Task: estimate the PBEsol ΔSCF on r2SCAN geometries result for a Mg–vacancy defect pair (Mg_B–V_N) in zinc-blende boron nitride (charge +2, atom: B with 3 N at 1.46 Å, 1.9 Å from the defect) (remark: such values missed their lab check, which had only other elements; less sure, as charge may have moved towards the hole).
Answer: core-level B 1s binding-energy shift (relative to the perfect crystal) 1.61 eV

Q: What does r2SCAN ΔSCF on HSE06 geometries give for an O atom (bonded to 2 Si at 1.65 to 1.66 Å with an angle of 142°; 2.1 Å from the defect's centre; 0.1 Å into the Si0.5Ge0.5 from the Si0.5Ge0.5/SiO2 interface at the channel's upper face) at a Si dangling bond (backed by one Ge, one O and one Si) with added F (charge 0; 0.2 Å into the Si0.5Ge0.5 from the Si0.5Ge0.5/SiO2 interface at the channel's upper face) in a stack of HfO2/SiO2/Si0.5Ge0.5(001) (channel strained to Si) (remark: atoms' shifts narrowly missed their lab check; one small model of the interface; the alloy is an ordered stand-in; includes this model's interface dipole)?
A: The core-level O 1s binding-energy shift (relative to the mean line inside the amorphous SiO2 on the channel's upper face without the defect) is -0.84 eV.

Task: estimate the HSE06 on r2SCAN+rVV10 geometries result for h-BN-like ZnO with 2.08% Sn and 2.08% compensating vacancies on the cation sublattice, constrained to be planar (cell and ions relaxed to zero stress, single Zn46SnO48 SQS cell) (remark: not checked against measurements).
Answer: highest filled level relative to the wurtzite phase's (aligned at the anions) -0.47 eV and lowest empty level relative to the wurtzite phase's (aligned at the anions) 0.07 eV

Q: What does PBEsol give for randomly placed Cl atoms on W sites in W [Im-3m] (6.0 per 100 lattice sites) (remark: many defects may have changed form on relaxing)?
A: The root-mean-square displacement of the atoms from their lattice sites is 0.16 Å and the largest principal strain against the perfect crystal at equal volume (in any cell, uncertain by up to 2 points) is 0.1 %.

Task: estimate the LAK on r2SCAN geometries result for a Ga atom (neighbours O at 1.84, 1.89 and 1.95 Å; nearest metal In at 2.97 Å; 1.75 Å from the defect) with the most spin in its sphere at an O vacancy with one H 2.0 Å away (charge 0; as H on metal; the missing O was bonded to 1 In, 1 Ga and 1 Zn; the metals nearest to the vacant site are Ga at 1.7 Å, In at 2.3 Å, Zn at 2.6 Å, Zn at 2.9 Å and Ga at 3.4 Å) in amorphous mixed oxide of indium, gallium and zinc in the atomic proportions 2:1:1 (remark: a learned potential made the glass; this form is never the stable one in HSE06).
Answer: net s spin on the atom (in its PAW sphere) 0.136 electrons, net p spin on the atom (in its PAW sphere) 0.122 electrons and net d spin on the atom (in its PAW sphere) -0.002 electrons

Q: What does LAK on r2SCAN geometries give for an O atom (bonded to 1 In and 2 Ga; 2.78 Å from the defect) at an O vacancy (charge 0; the missing O was bonded to 1 In and 2 Ga; nearest metals Ga at 1.3 Å, In at 1.9 Å, Ga at 2.0 Å, Zn at 3.3 Å and Ga at 3.4 Å) in amorphous In-Ga-Zn oxide (In:Ga:Zn = 1:4:1) (remark: such values missed their lab check; a learned potential made the glass; the sign means little, as η is near 1)?
A: The quadrupole coupling C_Q of ¹⁷O is -3.37 MHz.

Q: What does HSE06 give for Re on Ti's site in rutile TiO2 [P42/mnm] (net spin 0 μB at charge +3 and 1 μB at charge +2) (remark: depends on the cell's size; the host also self-traps holes; such values missed their lab check)?
A: The emission width at 0 K (hole capture at charge +2) is 0.56 eV.

Q: What does r2SCAN+rVV10//rev-vdW-DF2 give for IrH(PF3)4(g) + 4 N2O(g) → Ir(s) + 4 POF3(g) + 1/2 H2(g) + 4 N2(g) (remark: this method missed its lab check, putting depositions too far uphill)?
A: The electronic reaction energy is -11.12 eV, the reaction free energy with each gas at 1 bar (200 °C) is -13.67 eV, the reaction free energy with each gas at 1 bar (300 °C) is -14.14 eV and the reaction free energy with each gas at 1 bar (400 °C) is -14.61 eV.

Q: What does r2SCAN give for a F–N defect pair (F_S–N_S) in 2H-molybdenum disulfide [No. 194] (2H polytype, at the measured lattice, charge -1, Cs symmetry, local vibrational mode: the 4th highest of 5, in a phonon gap) (remark: its lab check passed, but had no case like this)?
A: The harmonic wavenumber is 264 cm-1 and the harmonic wavenumber (¹⁵N in place of ¹⁴N at the defect's N) is 264 cm-1.

Q: What does HSE06 + one-dimensional multiphonon theory give for a Ga substitutional on Sn (Ga_Sn) in rutile tin dioxide (overall spin moment 1 μB when the defect charge is 0, 0 μB when it is -1) (remark: the carrier changes its orbital on the way; from an extrapolated curve; near or past the s-wave limit, so it only shows fast capture; such values missed their lab check badly, and real capture can be far faster)?
A: The direct multiphonon capture cross-section at 300 K (hole capture at charge -1) is 5e-13 cm², the direct multiphonon capture cross-section at 150 K (hole capture at charge -1) is 7.7e-13 cm², the direct multiphonon capture cross-section at 450 K (hole capture at charge -1) is 3.9e-13 cm², the direct multiphonon capture coefficient at 300 K (hole capture at charge -1) is 5e-06 cm³/s and the activation energy of the capture cross-section near 300 K (hole capture at charge -1) is -0.02 eV.

Task: estimate the r2SCAN result for an O atom (bonded to 1 Ga and 2 Zn; 2.97 Å from the defect) at an O vacancy (charge 0; the missing O was bonded to 1 Ga and 3 Zn; nearest metals Zn at 1.6 Å, Zn at 1.6 Å, Zn at 1.9 Å, Ga at 2.2 Å and Ga at 3.2 Å) in non-crystalline Ga-Zn oxide of metal composition Ga:Zn = 1:1 (remark: such values missed their lab check; a learned potential made the glass).
Answer: quadrupole coupling C_Q of ¹⁷O 4.32 MHz and field-gradient asymmetry η 0.78

Q: What does r2SCAN give for Pt diffusing by the vacancy mechanism in rhodium silicide [No. 62] (Si-site species + V_Si pair, cell setting with b < a < c)?
A: The Bader charge of Pt (at the transition state) is -0.84 e, the magnetic moment of Pt (at the transition state) is 0 μB, the relaxation volume (at the transition state) is 4.3 Å³, the shortest Pt-Si distance (at the transition state) is 2.25 Å and the shortest Pt-Rh distance (at the transition state) is 2.57 Å.

Q: What does RPBE on r2SCAN geometries give for In_Nb in a-Ni60Nb40 (mean across local environments, one per site) (remark: not checked against measurements; a learned potential made the glass; only 2 sites gave a value)?
A: The substitution energy (against bulk In and bulk Nb) is 0.32 eV.

Q: What does LAK on r2SCAN geometries give for an O atom (bonded to 1 In and 2 Ga; 2.96 Å from the defect) at interstitial H (charge -1; as H on metal; nearest metals Ga at 1.6 Å, Ga at 2.1 Å, In at 2.9 Å, Ga at 3.0 Å and Ga at 3.0 Å) in amorphous In-Ga oxide (In:Ga = 1:5) (remark: such values missed their lab check; a learned potential made the glass; usually not the lowest form at this charge)?
A: The quadrupole coupling C_Q of ¹⁷O is 3.61 MHz.

Task: estimate the binary-encounter-Bethe (BEB) theory on Hartree-Fock orbitals with an ωB97M-V threshold result for gaseous InF3(NHMe2) (name: (dimethylamine)trifluoroindium) (remark: this method missed its lab check).
Answer: peak total electron-impact ionization cross section 13.1 Å²

Q: What does r2SCAN+rVV10 give for a gain peak (mostly the O-H stretch of OH bonded to three La) in the infrared difference spectrum (after less before, reacting groups only, field normal to the surface, 20 cm-1 line width) of the step O-H* + O-HfCl3* → (O)2HfCl2* + HCl (earlier: HfCl4 binds at O-H and loses Cl as HCl) on hydroxylated (0001) surface of hexagonal La2O3 with 10.0 OH groups per square nanometer (1.2 nm² supercell) (remark: not checked against measurements; one of several forms of this termination; the product may have lower forms)?
A: The infrared intensity gained (per cell, as that of one line of the same height) is 21 km/mol.

Q: What does ωB97M-V//ωB97X-D3(BJ) give for the reactant complex of the gas-phase oxidative addition Ir(C2H4)Cp + HBr → IrH(C2H4)CpBr (in the singlet electronic state) (remark: not checked against measurements)?
A: The enthalpy at 298 K relative to the separated reactants is -62.0 kJ/mol.

Task: estimate the HSE06 result for interstitial Pd in wurtzite InN [P63mc] (remark: an unsure finite-size correction; a lower state may be missing; less sure for a partly filled d or f shell; a charge may not be stable; this method missed its lab check).
Answer: transition level above valence band (+2/+1) 0.25 eV and transition level below conduction band (+2/+1) 0.43 eV

Q: What does rev-vdW-DF2 give for a cluster of 6 ruthenium atoms on the (101) face of α-cristobalite SiO2 bearing 4.9 NH2 groups per square nanometer (lowest-energy geometry found, no chemical reaction with the support) (remark: the same calculation in r2SCAN+rVV10 missed its lab check; may include a change of the surface itself; rests on an intact structure that is metastable against reacting with the surface; the surface is metastable, as it has a lower form)?
A: The energy to split into adsorbed clusters of 4 and 2 atoms is 4.78 eV.

Q: What does DD-PBE0 on HSE06 geometries give for Ag on Si's site in 4H-SiC [P63mc] (4H polytype, charge +1, spin 1, on the hexagonal site of Si, about C1 symmetry)?
A: The net spin on all the Ag atoms is 0.29 electrons, the net spin on all the C atoms is 1.56 electrons and the net spin on all the Si atoms is 0.15 electrons.

Q: What does r2SCAN give for an O vacancy holding one H (charge +1) in amorphous mixed oxide of indium, gallium and zinc in the atomic proportions 1:1:2 (remark: not checked against measurements; a learned potential made the glass; with the core hole its sign may differ; some sites include a lasting rearrangement of the glass)?
A: The scatter (1σ) of the initial-state O 1s binding-energy shift (among 24 sites, each averaged over the O within 4 Å of the defect, relative to the same atoms without it) is 0.08 eV.

Task: estimate the PBEsol on r2SCAN geometries result for a neutral Al monovacancy (V_Al) in ScAl [No. 221] (remark: not checked against measurements).
Answer: formation energy (against bulk Al) 1.51 eV

Q: What does LDA give for monoclinic (P21/c) Hf0.75Zr0.25O2 with Mg on 3.12% of the cation sites and compensating vacancies on 1.56% of the O sites (stress-free, one quasi-random Hf23Zr8MgO63 cell) (remark: not checked against measurements)?
A: The shortest edge of the pseudocubic cell is 5.065 Å, the middle edge of the pseudocubic cell is 5.137 Å and the longest edge of the pseudocubic cell is 5.228 Å.

Task: estimate the PBEsol + harmonic transition-state theory on rescaled r2SCAN geometries and vibrations result for O migration by the interstitial mechanism in MoSi2 [I4/mmm] (in the fastest direction, within the (001) plane, under 1 bar of O2, as if the solution stayed dilute and no compound formed) (remark: not checked against measurements).
Answer: log10 of the permeability in atoms/(m s) (100 °C) -7.1, log10 of the permeability in atoms/(m s) (400 °C) 4.2 and log10 of the permeability in atoms/(m s) (800 °C) 9.5

Task: estimate the r2SCAN on HSE06 geometries result for N on As's site next to S on As's site in zinc-blende GaAs [F-43m] (charge 0, spin 1/2, about Cs symmetry, nucleus: Ga with 1 N at 2.08 Å, 2 As at 2.55 Å and 1 S at 2.72 Å, with the most spin) (remark: this charge is never the stable one; probably depends on the cell's size).
Answer: net spin on the atom (in its Voronoi cell) 0.209 electrons

Q: What does transition-state theory on r2SCAN+rVV10 with rev-vdW-DF2's prefactor give for isolated Ga_ad on θ-TaN(0001) (clean, Ta termination) (remark: this method missed its lab check on barriers; the slab's magnetism may be an artefact)?
A: The rate per path of hopping in the easiest direction (25 °C) is 6.6e+07 s⁻¹, the rate per path of hopping in the easiest direction (100 °C) is 5.6e+08 s⁻¹, the rate per path of hopping in the easiest direction (250 °C) is 6.5e+09 s⁻¹ and the rate per path of hopping in the easiest direction (400 °C) is 2.5e+10 s⁻¹.

Task: estimate the ωB97M-V/SMD//B3LYP-D4 with 12 explicit outer waters and a learned potential's vibrations result for the aqueous conversion of [Te(H3SiO4)(OH)3(H2O)] (square pyramidal, singlet, ligand bound by 1 O, protonated at O ×3) to [TeO(H3SiO4)(OH)(H2O)2] (square pyramidal, singlet, ligand bound by 1 O, protonated at O ×3) (balanced by liquid water; ligand, in any protonation state: silicate) (remark: not checked against measurements; unsure by about 10 kJ/mol).
Answer: standard Gibbs energy change at 25 °C 1.0 kJ/mol

Q: What does r2SCAN give for an extra B atom in amorphous Ru72B28 (relaxed from the largest voids, mean over sites) (remark: a learned potential made the glass)?
A: The Bader charge of B (at the easiest hop's saddle) is 0.11 e, the Bader volume of B (at the easiest hop's saddle) is 6.4 Å³, the magnetic moment of B (at the easiest hop's saddle) is 0 μB and the distance from B to its nearest atom (at the easiest hop's saddle) is 1.91 Å.

Task: estimate the HSE06 on r2SCAN geometries result for cubic BN (F-43m) doped with Be on 3.12% of the B sites (2.7×10²¹ cm⁻³) (neutral dopants arranged periodically, fixed undoped r2SCAN cell, without spin-orbit interaction) (remark: this method missed its lab check).
Answer: computed change in the band gap on doping (between the host-like band edges) -0.106 eV

Task: estimate the r2SCAN result for a Si dangling bond (backed by three N) with added CH3 near the interface of Si3N4 on the polar faces of GaN (1.0 Å into the amorphous Si3N4 from interface 2, the N face, (000-1), of GaN against Si3N4) (remark: one site in one model; this method missed its lab check).
Answer: C-H bond length (charge state 0) 1.066 Å, harmonic C-H stretch wavenumber (charge state 0) 3330 cm-1, anharmonic C-H stretch wavenumber (charge state 0) 3214 cm-1, harmonic C-D stretch wavenumber (charge state 0) 2445 cm-1 and anharmonic C-D stretch wavenumber (charge state 0) 2382 cm-1

Q: What does HSE06 give for a Pt interstitial (Pt_i) in tetragonal barium titanate [No. 99] (remark: the perfect host is probably unstable at 0 K)?
A: The distance from the Pt atom to its nearest neighbour, O (charge +4) is 1.91 Å, the distance from the Pt atom to its nearest neighbour, O (charge +3) is 1.91 Å and the distance from the Pt atom to its nearest neighbour, O (charge +2) is 2.01 Å.

Q: What does PBEsol give for perovskite BaZrO3 with 1 Al_Zr and 1 Ta_Zr substitutions in 8 formula units (lowest arrangement found, stress-free, space group Pm-3m, pseudocubic axes a ≤ b ≤ c) (remark: the same calculation in PBEsol on the r2SCAN+rVV10 structure missed its lab check; its symmetry isn't settled)?
A: The optical permittivity along a is 4.93, the optical permittivity along b is 4.93 and the optical permittivity along c is 4.93.